{"formula": "a-TiSi₂O₆", "case": "one NH3 molecule", "xc": "transition-state theory on PBE0-D3(BJ) on r²SCAN+rVV10 geometries", "remark": "not checked against measurements; a learned potential made the glass; may hold only below about 10^-7 Pa; uncertain by an order of magnitude or more; a real film may be far more permeable; in some cells one of the path's saddles is unconfirmed, so the barrier may be too low, or a lower path may be missing, or counted from a lower form of the glass", "log10 of the permeability in mol/(m s Pa) (dilute gas, 25 °C, median over 5 cells)": -23.3}
{"formula": "a-SnO₂", "case": "one N2 molecule", "xc": "transition-state theory on r²SCAN on r²SCAN+rVV10 geometries", "remark": "not checked against measurements; a learned potential made the glass; for the intact gas, which may also react with the glass; uncertain by an order of magnitude or more; a real film may be far more permeable; in some cells a lower path may be missing, or what the saddle joins is unconfirmed, or the top is approximate, as no saddle converged", "log10 of the permeability in mol/(m s Pa) (dilute gas, 25 °C, median over 5 cells)": -104.6, "log10 of the permeability in mol/(m s Pa) (dilute gas, 200 °C, median over 5 cells)": -71.8, "log10 of the permeability in mol/(m s Pa) (dilute gas, 400 °C, median over 5 cells)": -55.1}